Calculated properties

| Formula | Space group | System | Theory | Remark | Result |
|---|---|---|---|---|---|
| Ti<sub>2</sub>CoAl<sub>3</sub> | P4mm, tetragonal | Zn<sub>Al</sub> (next to 8 Al, 1 Co and 4 Ti), doped with 16.7% zinc | PBEsol | - | density of electronic states g(E) within roughly 0.4 eV on either side of the Fermi level 0.736 states/eV per atom; degree of spin polarisation around E<sub>F</sub> -0.54 %; total spin magnetic moment of the cell 0.486 μ_B; largest single-site spin moment (m<sub>max</sub>) 0.294 μ_B |
| TaNbSe<sub>2</sub>Te<sub>2</sub> | P-6m2, hexagonal | - | LDA | doubtful | density of electronic states g(E) within roughly 0.4 eV on either side of the Fermi level 0.803 states/eV per atom |
| Ga2NAs | P3m1 | - | PBEsol | - | density of electronic states g(E) within roughly 0.4 eV on either side of the Fermi level 0.120 states/eV per atom |
| A15 Ta<sub>3</sub>Ge | Pm-3n, cubic | - | PBEsol+SOC | doubtful | density of electronic states g(E) within roughly 0.4 eV on either side of the Fermi level 0.908 states/eV per atom |
| HfZr | R-3m, rhombohedral | Sc<sub>Hf</sub>, doped with 25% scandium | WC | - | density of electronic states g(E) within roughly 0.4 eV on either side of the Fermi level 1.514 states/eV per atom |
| NbTaTi<sub>2</sub>Si<sub>4</sub> | Pmmm, orthorhombic | neutral V<sub>Ti</sub> (next to 8 Si and 4 Ta), 32 atoms per supercell | PBEsol | - | density of electronic states g(E) within roughly 0.4 eV on either side of the Fermi level 0.512 states/eV per atom |
| PtPdSi<sub>2</sub>(100) surface | Pmn2<sub>1</sub>, orthorhombic | slab thickness = 3.6 Å | PBEsol | - | density of electronic states g(E) within roughly 0.4 eV on either side of the Fermi level 0.571 states/eV per atom |
| TaNbMo2Co8 | P3m1 | - | PBEsol | - | density of electronic states g(E) within roughly 0.4 eV on either side of the Fermi level 1.480 states/eV per atom; degree of spin polarisation around E<sub>F</sub> -1.30 %; largest single-site spin moment (m<sub>max</sub>) 0.086 μ_B |